Simulation summary

Within OFR2, InGa2Ge (P4/mmm) (remark: doubtful) is found to have a density of electronic states g(E) within roughly 0.2 eV on either side of the Fermi level of 0.381 states/eV per atom and a ⟨v_F⟩ of 11.83 10⁵ m/s. ScNi4Pb (Cmmm) (on the lattice of ScNi4Ga) was studied in HSE06, where its density of electronic states g(E) within roughly 0.2 eV on either side of the Fermi level equals 0.526 states/eV per atom. Within r²SCAN, TiRhCuGa (F-43m, #216) is found to have a density of electronic states g(E) within roughly 0.2 eV on either side of the Fermi level of 0.757 states/eV per atom and a ⟨v_F⟩ of 3.040 10⁵ m/s. Within r²SCAN, GeSiC (P3m1, #156) ([0001] axis strained uniaxially by -3%) is found to have a density of electronic states g(E) within roughly 0.2 eV on either side of the Fermi level of 0.164 states/eV per atom and a tension-positive uniaxial stress of -7.807 GPa. Sc2WC2 (C2/c) was studied in r²SCAN, where its density of electronic states g(E) within roughly 0.2 eV on either side of the Fermi level equals 0.426 states/eV per atom. MgScPtCu (F-43m) was studied in r²SCAN, where its density of electronic states g(E) within roughly 0.2 eV on either side of the Fermi level equals 0.535 states/eV per atom, its ⟨v_F⟩ equals 6.534 10⁵ m/s, its Drude plasma energy ħω_p averaged over directions equals 6.240 eV and its ρ × λ (directional average) equals 8.902 10⁻¹⁶ Ω m². Within PBEsol+D3(BJ), BeCdSn2Bi4 (I-4) is found to have a density of electronic states g(E) within roughly 0.2 eV on either side of the Fermi level of 0.121 states/eV per atom. Within r²SCAN, Ga5N3Sb2 (R3m, #160) is found to have a density of electronic states g(E) within roughly 0.2 eV on either side of the Fermi level of 0.214 states/eV per atom. Within PBEsol, Au2ZnSnSeTe3 (Cm, #8) is found to have a density of electronic states g(E) within roughly 0.2 eV on either side of the Fermi level of 0.212 states/eV per atom. AgIrCu (P4/nmm, #129) was studied in r²SCAN, where its density of electronic states g(E) within roughly 0.2 eV on either side of the Fermi level equals 0.838 states/eV per atom, its Drude plasma energy ħω_p averaged over directions equals 6.166 eV, its ab-plane unscreened plasma frequency equals 7.191 eV, its ħω_p,c equals 3.260 eV, its ρ × λ (directional average) equals 7.945 10⁻¹⁶ Ω m² and its basal-plane ρλ equals 5.958 10⁻¹⁶ Ω m². Zr2Cu4ZnAl (P-3m1) (on the lattice of Zr2Ni4ZnAl) was studied in BEEF-vdW, where its density of electronic states g(E) within roughly 0.2 eV on either side of the Fermi level equals 0.521 states/eV per atom. Within r2SCAN+rVV10, TaTiSi (I4/mmm, #139) is found to have a density of electronic states g(E) within roughly 0.2 eV on either side of the Fermi level of 0.545 states/eV per atom.